With GGA-PBEsol, we obtain for Si diffusion along the coherent interface of Rh(111) with Ru(0001) (1:1 interface supercell, azimuthal rotation 0°, misfit strain of -0.6% and -0.6% taken up by Ru) (remark: the same calculation in r2SCAN missed its lab check; an idealized interface) a total activation energy for diffusion along [-101] of 3.04 eV, a total activation energy for diffusion along [1-21] of 3.04 eV, an activation energy difference relative to bulk diffusion, along the easiest direction of -0.20 eV and a Qgb,min − Q_bulk + E_seg of -0.17 eV.
Calculations on a Zn atom (bonded to 4 O at 1.85 to 2.05 Å) in amorphous In-Zn-O with In:Zn = 1:1 (undefected host, quenched structure no. 6) with r²SCAN (remark: such values missed their lab check; a learned potential made the glass) yield a C_Q(⁶⁷Zn) of -26.2 MHz and a ηQ of 0.63.